Simulation summary

Task: estimate the GGA-PBEsol result for Cd7HgS6Se2 (space group P3m1, no. 156).
Answer: enthalpy of formation -0.56 eV/atom

Q: What does r²SCAN give for Re2S2SeTe (space group Imm2, no. 44)?
A: The enthalpy of formation is -0.49 eV/atom.